Simulation summary

Compound & Symmetry & System & Theory & Remark & Result \\
\hline
Br5SbSr4 (0 1 0) surface & C2/m, #12 & film thickness 6.9 Å & r2SCAN+SOC & doubtful: it includes the strain energy of another functional's geometry & surface energy per unit area 0.45 J/m2 \\
Ir5Mn & P2/m, #10 & - & PET-OMat-S (machine-learned potential) & - & formation energy per atom -0.09 eV per atom \\
Al5AsIn2Sb6 & Imm2, #44 & neutral As-on-In antisite defect (next to 2 As and 2 Sb), 28-atom simulation cell & r2SCAN+D3(BJ) & - & computed widest DOS gap near the Fermi level E_F 0.366 eV; computed gap between the highest occupied and lowest unoccupied levels 0.366 eV \\
AgAsGa2SSe & C2221, #20 & - & HSE06 & doubtful: it includes the strain energy of another functional's geometry & formation energy referenced to the I-4m2 phases of AgGa2AsSe2 and AgGa2AsS2 -1.484 meV per atom \\